Calculated properties

| crystal | system | theory | remark | quadrupole coupling eQVzz/h of ⁷³Ge [MHz] | field-gradient asymmetry η | net spin on the atom (in its Voronoi cell) [electrons] | net s spin on the atom (in its PAW sphere) [electrons] | net p spin on the atom (in its PAW sphere) [electrons] | net d spin on the atom (in its PAW sphere) [electrons] |
|---|---|---|---|---|---|---|---|---|---|
| tetragonal germanium dioxide | osmium dopant on a germanium site, charge +1, spin 3/2, about D2h symmetry, nucleus: Ge with 6 O at 1.85 to 1.90 Å, 3.47 Å from the atom with the most spin, mean of 4 alike | HSE06 | the ground state is unsure | 15.6 | 0.38 | 0.003 | 0.001 | 0.001 | 0.001 |